Computed values

| Crystal | Space group | System | Functional | Remark | Result |
|---|---|---|---|---|---|
| ordered Ge0.5Si0.5O2 | C2 | [100] axis strained uniaxially by -1.5% | PBE | doubtful | hole effective mass (harmonic mean over directions) 4.468 m₀ |
| AlBP2 | P3m1 | +2% (0001) biaxial strain | SCAN | - | hole effective mass (harmonic mean over directions) 0.422 m₀ |
| monoclinic HfO2 | P21/c | +2.4% uniaxial strain along [010], other dimensions held | r²SCAN | - | hole effective mass (harmonic mean over directions) 2.645 m₀ |
| matlockite (PbFCl) | P4/nmm | pressure: 4 GPa | AM05 | - | hole effective mass (harmonic mean over directions) 0.830 m₀ |
| Mg3SSeTe | P3m1 | - | PBE | - | hole effective mass (harmonic mean over directions) 0.468 m₀; Voigt–Reuss–Hill shear modulus 15.65 GPa; isotropic Young's modulus in the Voigt–Reuss–Hill (VRH) scheme 41.88 GPa; second-order elastic constant C11 68.59 GPa; second-order elastic constant C12 31.37 GPa |
| Zn3Se2 | P4mm | - | PBEsol | - | hole effective mass (harmonic mean over directions) 0.516 m₀ |
| BeZnSeTe | P3m1 | - | RPBE | - | hole effective mass (harmonic mean over directions) 0.299 m₀ |
| Li4TiCO6 | C2 | -3% biaxial strain in the (001) plane, other dimensions held | PBEsol | - | hole effective mass (harmonic mean over directions) 1.880 m₀; energy difference ΔE with respect to the unstrained lattice 11.51 meV per atom; average in-plane stress (σxx + σyy)/2 (tensile > 0) -6.723 GPa |
| ordered Ge0.3Si0.7 | Cm | +1% (100) biaxial strain | LDA | - | hole effective mass (harmonic mean over directions) 0.164 m₀ |
| ordered ScIn0.5Ga0.5O3 | R3 | [11-20] axis strained uniaxially by +1.2% | PBEsol | doubtful | hole effective mass (harmonic mean over directions) 1.454 m₀ |
| Be6CdCaS8 | P-42m | - | rSCAN | - | hole effective mass (harmonic mean over directions) 0.963 m₀ |
| ScGaIn4N6 | Cm | using the In4GaAlN6 cell parameters | optB88-vdW | - | hole effective mass (harmonic mean over directions) 0.438 m₀ |
| Al2Se3 | R3 | +1.5% biaxial strain in the (0001) plane | GLLB-SC | - | hole effective mass (harmonic mean over directions) 1.518 m₀ |
| MgCdZnSe3 | P3m1 | - | PBE | - | hole effective mass (harmonic mean over directions) 0.299 m₀; Voigt–Reuss–Hill shear modulus 17.92 GPa; isotropic Young's modulus in the Voigt–Reuss–Hill (VRH) scheme 47.79 GPa; second-order elastic constant C11 75.26 GPa; second-order elastic constant C12 34.61 GPa |
| InSc4YN6 | Cm | - | PBEsol | - | hole effective mass (harmonic mean over directions) 0.644 m₀; Voigt–Reuss–Hill shear modulus 131.3 GPa; isotropic Young's modulus in the Voigt–Reuss–Hill (VRH) scheme 322.1 GPa; VRH Poisson's ratio 0.226; polycrystalline longitudinal elastic wave velocity vl 8.272 km s⁻¹ |
| InBiSe2Te | R3m | - | LDA | doubtful: the gap is so narrow that the bands may be inverted | hole effective mass (harmonic mean over directions) 0.240 m₀ |